Q: What does RPBE on rescaled r²SCAN geometries (VASP) give for As_Ag at the (111) intrinsic stacking fault in Ag in Fm-3m (relative to the bulk site) (remark: not checked against measurements)?
A: The site energy ΔE in a hexagonal (ABA) stacking environment, 1.2 Å from the central plane of the planar defect is -0.024 eV and the E_seg (cubic stacking, 3.6 Å from the fault midplane) is -0.008 eV.

Task: estimate the r²SCAN+rVV10 result for the etch step O2(g) → 2 O (each on 3 Ru) (O2 breaking its O-O bond) on clean Ru(0001) (1.01 nm² slab cell).
Answer: ZPE contribution to the adsorption energy of the unreacted adsorbed state 0.03 eV and ZPVE correction to ΔE_rxn (product relative to separated reactants) 0.05 eV

Q: What does r2SCAN give for Al at the Σ5 (210)[001] symmetric tilt grain boundary in bcc Mo (substituting for Mo, 1.13 solute atoms per nm²)?
A: The smallest distance between an aluminum atom and any molybdenum atom is 2.55 Å, the Bader-analysis charge state of the aluminum solute (negative = electrons gained) is 1.36 e and the segregation-induced normal expansion of the grain boundary, relative to the undecorated boundary is -0.01 Å.

Task: estimate the LAK ΔSCF on r²SCAN geometries result for an In atom (neighbours O at 2.03, 2.13, 2.22 and 2.24 Å; H at 1.85 Å; nearest metal Ga at 2.85 Å; 1.85 Å from the defect) at an O vacancy holding one H (charge -1; as H on metal; the missing O was bonded to 1 In, 1 Ga and 2 Zn; nearest metals Zn at 2.0 Å, In at 2.1 Å, Zn at 2.3 Å, Ga at 2.4 Å and Zn at 2.9 Å) in amorphous multicomponent oxide with In, Ga and Zn cations in a mole ratio of 5:1:6 (remark: not checked against measurements; a learned potential made the glass; it may ionize in a larger cell; metals trap two of the electrons, and in HSE06 such forms are almost never as stable as charge +1; without the cell's charged background, about 0.2 eV higher per unit of positive charge).
Answer: In 3d core-level binding energy shift relative to the In average in the defect-free film -0.22 eV

Task: estimate the PBEsol result for the point defect Au(In) in ZnInGaO₄ in R3m (ordered host, defect in charge state +2) (remark: its small supercell probably lowers the symmetry).
Answer: on-site IFC of Au (softest axis) 34.9 eV/Å², Au self-force constant in the principal direction of intermediate stiffness 44.6 eV/Å² and maximum principal value of the onsite force-constant tensor Φii of the gold atom 44.7 eV/Å²

Q: What does r²SCAN+rVV10 give for a C atom (in C4H8O; bonded to 3 H and C) of reacted butanal (turned into C4H9O2 (with OH from the slab, on Ti)) on TiN(111), with a full layer of O in the places of the next N, and H on one O in three (coverage 1.08 per nm²) (remark: an idealized termination; other products may be lower)?
A: The length of the C–H bond is 1.09 Å, the d(C–C) is 1.52 Å and the z coordinate relative to the highest non-hydrogen atom of the slab without adsorbate is 3.2 Å.

Q: What does r²SCAN-D4//ωB97X-D3(BJ) give for the gas-phase dissociative ionization e⁻ + tBuSH → StBu + H⁺ + 2 e⁻ (parent molecule: tert-butanethiol) (remark: not checked against measurements)?
A: The thermodynamic threshold (T = 0 K) is 17.22 eV.

Q: What does PBEsol + Landauer transport give for Si at the Σ3 (112)[1-10] symmetric tilt grain boundary in fcc Cu (substituting for Cu, 3.19 solute atoms per nm²) (remark: the same calculation in r2SCAN missed its lab check on pure metals' clean boundaries; may not be converged)?
A: The RA_doped − RA_clean is 0.135 fΩ m², the area-normalized resistance is 0.240 fΩ m², the mean electron reflection probability is 21.3 % and the specific Landauer conductance (per unit area) is 0.8880 ×10¹⁵ S/m².

Task: estimate the r²SCAN+rVV10 result for anatase TiO2 with 1 Al for Ti and 1 interstitial H in 16 formula units (lowest arrangement found, stress-free, space group P1) (remark: not checked against measurements).
Answer: average bond length dav of Ti 1.943 Å, ECN of Ti 5.9, average bond length dav of Al 1.899 Å, ECN of Al 6, average bond length dav of H 0.976 Å and ECN of H 1

Q: What does HSE06 (partly with r²SCAN force constants) + T-matrix and Boltzmann transport give for the point defect Se(O) in bixbyite In₂O₃ in Ia-3 (neutral, defect concentration 1 × 10²⁰ cm⁻³) (remark: the same calculation in r2SCAN missed its lab check)?
A: The lattice thermal conductivity at 300 K with a boundary scattering length of 20 nm is 3.26 W/mK, the lattice thermal conductivity at 300 K with a boundary scattering length of 100 nm is 5.01 W/mK and the lattice thermal conductivity at 300 K with a boundary scattering length of 1000 nm is 8.13 W/mK.

Task: estimate the HSE06 result for interstitial O in beta-Si3N4 in P63/m (with the pure elements as reservoirs) (remark: a lower state may be missing; not checked against measurements).
Answer: defect formation enthalpy with the Fermi energy at midgap 1.09 eV, favoured charge state with the Fermi energy at the middle of the band gap -2 e, formation energy E_f of the defect with charge +2 for a Fermi level at the top of the valence band 1.72 eV, formation energy E_f of the defect with charge +1 for a Fermi level at the top of the valence band 1.73 eV, formation energy E_f of the defect with charge 0 for a Fermi level at the top of the valence band 1.80 eV and formation energy E_f of the defect with charge -2 for a Fermi level at the top of the valence band 6.86 eV

Q: What does r2SCAN give for an added Be atom in a-Si₃N₄ (charge +1 e, most stable site in each amorphous cell, cell-averaged) (remark: a learned potential made the glass; the guest binds to a flaw of the glass in some cells; charge or spin leaves the guest in some cells)?
A: The electrons lost by Be according to Bader charge analysis is 1.72 e and the total magnetic moment is 1 μB.

Q: What does RPBE give for chlorine substituted for aluminum at the symmetrical Σ11 (113)[1-10] tilt boundary in Al₃Sc with the L1_2 structure (solute concentration at the boundary of 1 atom/1.11 nm²) (remark: not checked against measurements)?
A: The Rice-Wang change in work of separation per solute atom, solute left in its as-cleaved position (negative if embrittling) is -2.24 eV.

Q: What does r²SCAN on r²SCAN+rVV10 geometries give for a surface Ni atom (bonded to 6 Al and 3 Ni, and to N of the adsorbate; 0.2 Å below the adsorbate-free surface's top heavy atom; one of 2 alike) beside reacted NF3 (split into N (on Al and Ni) and 3 × F (on Al)) on bare NiAl(110) (coverage 1.08 per nm²) (remark: other products may be lower)?
A: The atoms-in-molecules (AIM) charge on Ni in the ground state is -1.03 e and the net Bader charge of the core-ionized nickel atom, core-hole charge included is -0.51 e.

Q: What does RPBE-D3//r²SCAN+rVV10 give for atomic bromine on chlorine-terminated silicon (100) (2×1) with one chlorine per dimer atom (at an adsorbate coverage of 0.85 per square nanometre) (remark: not checked against measurements; a bond of the surface opens)?
A: The adsorption energy, negative when adsorption is favourable is -0.67 eV and the E(adsorbate/surface) − E(surface) − ½E(Br₂) is 0.45 eV.

Task: estimate the PBEsol result for the band of the bend of NH bonded to two Si (one mode per cell) at the reacting site after the step N-H* + SiMe3(NMe2) → N-SiMe3* + HNMe2 on α-cristobalite SiO₂(101) with a surface NH₂ density of 4.9 nm⁻² (1.6 nm² per periodic cell) (remark: not checked against measurements; one of several forms of this termination; the product may have lower forms; rough, from few k-points).
Answer: infrared intensity per cell, sum of the two in-plane polarizations 18 km/mol